Calculated properties

formula  system  method  remark  decrease in the lattice contribution to the thermal conductivity at 300 K [%]  300 K thermal resistivity rise due to defects [m K/kW]
4H-silicon carbide  F_C center, 4H polytype, C(h) site, q = +3, no phonon-carrier scattering, defect concentration 1×10²⁰ cm⁻³, directionally averaged  HSE06 (partly with r2SCAN force constants) + T-matrix and Boltzmann transport  the same calculation in r2SCAN missed its lab check on dopants that give free carriers; the defect's scattering is probably a little low; rough, as a distortion around the defect is nearly unstable  59  3.1